Formula; System; Functional; Remark; ¹⁷O isotropic hfcc [MHz]; ¹⁷O hyperfine tensor eigenvalue closest to zero [MHz]; Intermediate-magnitude principal value of the ¹⁷O hyperfine tensor [MHz]; Largest-magnitude ¹⁷O A-tensor principal component [MHz]
amorphous InGaZnO4 of low density (5.24 g/cm³); "O atom (neighbours Ga at 1.83 Å (which has 4 O), Zn at 1.97 Å (3 O), In at 2.13 Å (5 O); 3.14 Å from the defect) at an O vacancy (charge +1; the missing O was bonded to 1 In, 1 Ga and 1 Zn; nearest metals Ga at 1.5 Å, Zn at 2.0 Å, In at 2.4 Å, Zn at 3.0 Å and In at 3.6 Å)"; r2SCAN; "not checked against measurements; a learned potential made the glass; this form is never the stable one in HSE06"; -59.2; -46.3; -46.5; -84.8